First-principles data

Within r2SCAN, SnInMg (space group I4mm, No. 107) is found to have a free-carrier plasma frequency of 8.76 eV, a square root of the mean-square Fermi velocity of 12.7 ×10⁵ m/s, a λ × ρ_0 of 8.56 ×10⁻¹⁶ Ω m², a lowest plasma frequency ω_p of 7.38 eV, a largest principal value of ω_p of 9.38 eV and a ρλ along the most favorable axis of 7.89 ×10⁻¹⁶ Ω m².

Cs2Sc2HfSe6 (space group C2/m) was studied in r²SCAN+rVV10, where its energy separation between the two highest valence bands equals 0.00 eV.

Within r²SCAN+rVV10, La2Te5 (space group Cmcm, No. 63) is found to have a G of 24.9 GPa, an elastic modulus (E) of 63.4 GPa, a ν of 0.27, a D_calc of 6.77 g/cc, a bulk modulus (K) of 44.1 GPa and a universal anisotropy factor A_U of 0.93.

Sn2H3CPO3Cl2 (space group P-1) was studied in r²SCAN with spin–orbit coupling, where its valence-band spin splitting Δ_v equals 0.00 meV, its spin-splitting parameter α of the valence band equals 0.00 eV Å, its spin splitting Δ_CB equals 0.00 meV and its linear spin-splitting coefficient of the conduction band equals 0.00 eV Å.